We ran DFT (r2SCAN) on MgZnSnO4 (space group Imma, No. 74) and found that its volume per atom is 12 Å^3/atom.